BiGeSbSe4 (I-4m2) by PBE -> formation enthalpy -0.19 eV per atom
silver monochloride (Pm-3m) by PBEsol -> formation enthalpy -0.54 eV per atom; vs experiment: AgCl (chlorargyrite, Fm-3m): formation enthalpy = -127.1 kJ/mol (298.15 K)
Co2GeSi (P21) by r²SCAN -> formation enthalpy -0.24 eV per atom
O8PbSiSn2 (P2) by RPBE+D3 (remark: doubtful: it includes the strain energy of another functional's geometry) -> formation enthalpy -1.50 eV per atom
thallium monoselenide (Pm-3m) by LDA -> formation enthalpy -0.09 eV per atom; vs experiment: TlSe (I4/mcm): formation enthalpy = -61.3 kJ/mol, or -0.318 eV/atom (298 K)
HfPtSe4 (C2/m) by r2SCAN+rVV10 (remark: doubtful: it includes the strain energy of another functional's geometry) -> formation enthalpy -0.91 eV per atom
Mn3Pd (P-6m2) by r²SCAN (remark: doubtful: it includes the strain energy of another functional's geometry) -> formation enthalpy 0.31 eV per atom
MgSi8Sr3 (R32) by PBE -> formation enthalpy -0.23 eV per atom
Fe5Mn3V4 (P63/mmc) by PBE -> formation enthalpy -0.07 eV per atom
Ag2AlPd (F-43m) by revPBE -> formation enthalpy -0.25 eV per atom
AlIn3NSb3 (Pmm2) by PET-OMAD-S (machine-learned potential) -> formation enthalpy 0.12 eV per atom
FeGd2In8 (P4/mmm) by PBE+U -> formation enthalpy -0.26 eV per atom